Simulation summary

DFT (r2SCAN) run on bixbyite diindium trioxide (space group Ia3̄), silver at the indium position (Ag_In), In site in a shell of 6 O, mean radius 2.18 Å, charge states +2 and +1 with net moments of 0 μB and 1 μB respectively (remark: the carrier changes its orbital on the way; such barriers missed their lab check, and real ones can be far lower) finished: Marcus activation energy for electron capture by the defect in charge state +2 = 0.31 eV
DFT (r2SCAN) run on elemental silicon-I, complex formed by selenium on a lattice site and tin on a lattice site (Se_Si–Sn_Si), net magnetization 1 μB (q = +1), 0 μB (q = 0) (remark: such barriers missed their lab check, and real ones can be far lower) finished: Marcus activation energy for electron capture by the defect in charge state +1 = 0.34 eV
DD-r2SCAN run on wurtzite ZnO (space group P63mc), vanadium (V, which isn't a vacancy) on Zn's site, net spin 1 μB at charge +2 and 2 μB at charge +1 (remark: such barriers missed their lab check, and real ones can be far lower) finished: Marcus activation energy for electron capture by the defect in charge state +2 = 0.07 eV, classical hole capture barrier at charge +1 from the configuration coordinate diagram = 0.04 eV, hole capture barrier from Marcus theory (initial charge state +1) = 0.03 eV
HISS run on zinc-blende gallium(III) antimonide (space group F4̄3m), gallium-on-antimony antisite defect (Ga_Sb), net magnetization 1 μB (q = -1), 0 μB (q = -2) (remark: from an extrapolated curve; such barriers missed their lab check, and real ones can be far lower) finished: Marcus activation energy for electron capture by the defect in charge state -1 = 0.73 eV, classical hole capture barrier at charge -2 from the configuration coordinate diagram = 0.11 eV, hole capture barrier from Marcus theory (initial charge state -2) = 0.04 eV
hybrid DFT (HSE06) run on zinc-blende gallium monoarsenide, complex formed by selenium at the arsenic position and an arsenic monovacancy (Se_As–V_As), net magnetization 0 μB (q = +2), 1 μB (q = +1) (remark: one charge is never the lowest (negative U); the pair isn't bound at some charges; the carrier changes its orbital on the way; one vibration describes it poorly; such barriers missed their lab check, and real ones can be far lower) finished: Marcus activation energy for electron capture by the defect in charge state +2 = 0.02 eV, classical hole capture barrier at charge +1 from the configuration coordinate diagram = 0.00 eV, hole capture barrier from Marcus theory (initial charge state +1) = 0.00 eV
DD-r2SCAN run on wurtzite gallium mononitride, complex formed by zinc at the gallium position and a gallium monovacancy (Zn_Ga–V_Ga), net magnetization 3 μB (q = -1), 2 μB (q = -2) (remark: the spin is unsure; the pair isn't bound at some charges; such barriers missed their lab check, and real ones can be far lower) finished: Marcus activation energy for electron capture by the defect in charge state -1 = 0.60 eV
DFT (r2SCAN) run on α-quartz silicon(IV) oxide, complex formed by carbon at the oxygen position and phosphorus at the silicon position (C_O–P_Si), net magnetization 2 μB (q = +1), 1 μB (q = 0) (remark: such barriers missed their lab check, and real ones can be far lower) finished: Marcus activation energy for electron capture by the defect in charge state +1 = 1.66 eV, classical hole capture barrier at charge 0 from the configuration coordinate diagram = 0.27 eV, hole capture barrier from Marcus theory (initial charge state 0) = 0.22 eV
hybrid DFT (HSE06) run on 4H-carborundum, complex formed by a carbon-on-silicon antisite defect and fluorine at the carbon position (C_Si–F_C), hk configuration, Si(h) and C(k) sites, total magnetic moment 1 μ_B for q = +2 and 0 μ_B for q = +1 (remark: may be a broken-symmetry spin state; one vibration describes it poorly; such barriers missed their lab check, and real ones can be far lower) finished: hole capture barrier from Marcus theory (initial charge state +1) = 1.03 eV
hybrid DFT (HSE06) run on diamond-cubic Ge (space group Fd-3m), B on Ge's site next to a vacancy of Ge, net spin 1 μB at charge 0 and 0 μB at charge -1 (remark: the spin is unsure; the pair isn't bound at some charges; other motions may carry the capture; such barriers missed their lab check, and real ones can be far lower) finished: Marcus activation energy for electron capture by the defect in charge state 0 = 0.58 eV
hybrid DFT (HSE06) run on zinc-blende Si₀.₅Ge₀.₅ (space group F4̄3m), silver at the silicon position (Ag_Si), atomically ordered alloy, net magnetization 1 μB/cell (q = 0), 2 μB/cell (q = -1) (remark: the spin is unsure; other motions may carry the capture; such barriers missed their lab check, and real ones can be far lower) finished: hole capture barrier from Marcus theory (initial charge state -1) = 0.46 eV
DFT (r2SCAN) run on monoclinic indium gallium zinc oxide (space group P2/m), complex formed by hafnium at the indium position and a native oxygen interstitial (Hf_In–Oᵢ), ordered-cation cell, In site, coordination number 6 (O), d_avg = 2.19 Å, M = 1 μB (q = +2), M = 0 μB (q = +1) (remark: one charge would lose its carrier to a band; from an extrapolated curve; such barriers missed their lab check, and real ones can be far lower) finished: Marcus activation energy for electron capture by the defect in charge state +2 = 0.29 eV, classical hole capture barrier at charge +1 from the configuration coordinate diagram = 0.45 eV, hole capture barrier from Marcus theory (initial charge state +1) = 0.47 eV
DFT (r2SCAN) run on β-trisilicon tetranitride, complex formed by carbon at the silicon position and titanium at the silicon position (C_Si–Ti_Si), total spin moment of 0 μB in the 0 charge state and 1 μB in the -1 charge state, with a metastable structure in the 0 charge state (remark: such barriers missed their lab check, and real ones can be far lower) finished: Marcus activation energy for electron capture by the defect in charge state 0 = 1.14 eV, classical hole capture barrier at charge -1 from the configuration coordinate diagram = 1.92 eV, hole capture barrier from Marcus theory (initial charge state -1) = 1.92 eV
DD-r2SCAN run on anatase titanium(IV) oxide (space group I4₁/amd), manganese at the titanium position (Mn_Ti), net magnetization 2 μB (q = +1), 3 μB (q = 0) (remark: the same atoms are lower as another defect; the spin is unsure; may be a broken-symmetry spin state; from an extrapolated curve; such barriers missed their lab check, and real ones can be far lower) finished: Marcus activation energy for electron capture by the defect in charge state +1 = 0.61 eV
HISS run on wurtzite AlN (space group P63mc), Na on Al's site, net spin 1 μB at charge -1 and 0 μB at charge -2 (remark: such barriers missed their lab check, and real ones can be far lower) finished: hole capture barrier from Marcus theory (initial charge state -2) = 0.56 eV
DFT (r2SCAN) run on beta-gallium sesquioxide, complex formed by nitrogen at the oxygen position and an oxygen monovacancy (N_O–V_O), at O sites with 4 Ga neighbors (average 2.01 Å) and 4 Ga neighbors (average 2.01 Å), spin moment 1 μB in the +2 charge state and 0 μB in the +1 charge state, with the +2 charge state in a metastable structure (remark: from an extrapolated curve; such barriers missed their lab check, and real ones can be far lower) finished: Marcus activation energy for electron capture by the defect in charge state +2 = 0.49 eV
DFT (r2SCAN) run on 2H-WS2 (space group P63/mmc), C on S's site, net spin 0 μB at charge 0 and 1 μB at charge -1 (remark: such barriers missed their lab check, and real ones can be far lower) finished: Marcus activation energy for electron capture by the defect in charge state 0 = 1.79 eV, classical hole capture barrier at charge -1 from the configuration coordinate diagram = 0.52 eV, hole capture barrier from Marcus theory (initial charge state -1) = 0.31 eV